## low-density a-InGaZnO₄ model with ρ = 5.24 g·cm⁻³, O atom (bonded to 3 In and 1 Zn; 3.51 Å from the defect) at an O vacancy (charge +2; the missing O was bonded to 2 Ga and 1 Zn; nearest metals Zn at 2.3 Å, Ga at 2.5 Å, Ga at 2.7 Å, In at 3.3 Å and Ga at 3.8 Å)
r2SCAN results
remark: such values missed their lab check; a learned potential made the glass; includes a lasting rearrangement of the glass
¹⁷O quadrupole coupling constant (C_Q): 4.11 MHz
EFG tensor asymmetry: 0.55